ruthenium (0001) bearing a complete H adlayer in the fcc positions, intact adsorbed Al(NMe2)3, at a coverage of 0.99/nm² | r2SCAN on r2SCAN+rVV10 geometries (remark: a bond of the surface opens) | work function (WF) of the surface with the adsorbed species 4.13 eV
bare Cu(111), intact adsorbed GaF3, coverage 1.14 per nm² | r2SCAN on r2SCAN+rVV10 geometries | work function (WF) of the surface with the adsorbed species 6.23 eV
bare TiN(100), intact adsorbed SiH3Cl, coverage 0.86 per nm² | r2SCAN on r2SCAN+rVV10 geometries (remark: at best metastable, as a reacted form is lower) | work function (WF) of the surface with the adsorbed species 3.88 eV
adsorbate-free Pd(111), reacted GaEt3 (split into C2H5Ga (on Pd) and 2 × C2H5 (on Pd)), at a coverage of 0.95/nm² | r2SCAN on r2SCAN+rVV10 geometries (remark: other products may be lower) | work function (WF) of the surface with the adsorbed species 4.25 eV
adsorbate-free Ni(111), adsorbed product of the step MoO2Cl2 → MoO2Cl* + Cl*, at a coverage of 1.20/nm² | r2SCAN on r2SCAN+rVV10 geometries (remark: the product may have lower forms) | work function (WF) of the surface with the adsorbed species 5.29 eV
adsorbate-free Pt(111), intact adsorbed SiMe2(NMe2)2, at a coverage of 0.94/nm² | r2SCAN on r2SCAN+rVV10 geometries | work function (WF) of the surface with the adsorbed species 3.54 eV
adsorbate-free Rh(111), adsorbed product of the step MoOCl4 → MoOCl3* + Cl*, at a coverage of 1.01/nm² | r2SCAN on r2SCAN+rVV10 geometries (remark: the product may have lower forms) | work function (WF) of the surface with the adsorbed species 5.26 eV
Ir(111) surface with a 1/4 ML (2×2) oxygen overlayer in fcc hollow sites, intact adsorbed TaF5, at a coverage of 0.98/nm² | r2SCAN on r2SCAN+rVV10 geometries (remark: a bond of the surface opens) | work function (WF) of the surface with the adsorbed species 6.77 eV